r²SCAN predicts that a neutral As-site vacancy (next to 4 Al and 2 Ga) in GaAl6P3As4 in No. 2 (calculated in a cell of 28 atoms) has a DOS near E_F (about ±0.4 eV) of 0.195 states/eV per atom.
DFT-LDA gives Ba2CuO2IBr in I4mm a DOS near E_F (about ±0.4 eV) of 0.410 states/eV per atom.
r²SCAN predicts that YZrZn in No. 63 has a DOS near E_F (about ±0.4 eV) of 0.776 states/eV per atom.
HISS predicts that TiNb2WC2 in No. 6 has a DOS near E_F (about ±0.4 eV) of 0.275 states/eV per atom.